Fe<sub>3</sub>Co<sub>5</sub>Pd<sub>2</sub> (space group P3m1) | PET-OMat-S (machine-learned potential) | formation energy 0.09 eV/atom
Al<sub>5</sub>P<sub>4</sub>As (space group R-3m) | PET-OMAD-S (machine-learned potential) | formation energy -0.34 eV/atom